Crystal	Symmetry	Case	Method	Remark	Result	experiment
MgGaAlSnAs4	No. 7	-	HSE06, with r2SCAN's spin-orbit correction	-	calculated band gap in the cell 1.32 eV	-
FeRhAl2	P4/mmm	-	r2SCAN+DMFT at 600 K with a fixed double counting, paramagnetic	-	paramagnet's gap by DMFT 0.0 eV; largest instantaneous local moment along one axis by DMFT 1.68 μB; paramagnet's largest lasting local moment along one axis by DMFT 0.50 μB	-
Ti2Mn3Al	No. 12	-	r2SCAN meta-GGA	-	calculated band gap 0.0 eV	-
AuP	No. 74	nonmagnetic calculation	r2SCAN+rVV10	-	volume 21 Å³/atom	-
GaTiN2	No. 156	-	r2SCAN meta-GGA	-	volume 10 Å³/atom	-
ScC3Bi4	R3m	-	r2SCAN+rVV10	-	net moment 0.0 μB/atom	-
BiMnRhSe4	No. 62	-	r2SCAN+rVV10	-	energy of formation -0.6 eV/atom	-
BiHg3Se4I(0001)	No. 186	terminated at a different atomic plane	r2SCAN meta-GGA	may be polar	surface energy 0.2 J/m2	-
ZnO	Cmmm	-	r2SCAN meta-GGA	-	energy of formation -1.5 eV/atom	ZnO (P63mc): formation enthalpy = -348 kJ/mol (298 K)
NiTi2Te5	No. 164	-	r2SCAN+rVV10	-	energy of formation -0.6 eV/atom	-
Be12Sb4O21	No. 44	-	r2SCAN meta-GGA	-	net moment 0.0 μB/atom	-
Ca2YCuOs4O14	No. 5	-	r2SCAN+U	the magnetic order is undecided	largest atomic moment 1.09 μB; magnetisation 0.00 T; size of the spin polarisation at Fermi level 0.00 %	-
LiCaFeN2	No. 156	-	r2SCAN meta-GGA	-	gain of a spin spiral over the lowest collinear order 22.4 meV per magnetic atom; twist of the spin spiral 774 ° per nm; period of the spin spiral 5 Å; angle from collinear of the spiral's nearest spins that turn 60 °	-
MnGaB	No. 59	-	r2SCAN meta-GGA	the magnetic order is undecided	largest atomic moment 2.42 μB; magnetisation 0.72 T; size of the spin polarisation at Fermi level 1 %; lead of parallel spins over the best other order 0.0 meV per magnetic atom	-
Cs9TaAs8I6	No. 75	-	HSE06 hybrid DFT	-	calculated band gap 2.9 eV	-
ScMnInBi3	No. 129	-	r2SCAN+rVV10	-	volume 28 Å³/atom	-
Zn3PtO5	No. 31	-	r2SCAN meta-GGA	-	calculated band gap 2.0 eV	-
TiMn3RuP4	P21/m	-	r2SCAN+rVV10	-	energy of formation -0.7 eV/atom	-
Y2Be2[B2O6(OH)](OH)3	P21	-	r2SCAN+rVV10	-	density 3.94 g/cm³; energy above competing phases 29 meV/atom; cohesive energy 5.96 eV/atom	-
Cu2FeRh3O7	R3m	-	r2SCAN+U	-	volume 11 Å³/atom	-
V2FeIr	P42/mmc	-	r2SCAN meta-GGA	-	calculated band gap 0.0 eV	-
Zr3O(01-12)	No. 166	-	DFT (PBEsol)	-	surface energy 1.9 J/m2	-
Rb2SrBeH6	No. 143	-	r2SCAN meta-GGA	-	volume 17 Å³/atom	-
Ac4Ni4Hf3Sn4F8	No. 156	-	HSE06 hybrid DFT	-	volume 19 Å³/atom	-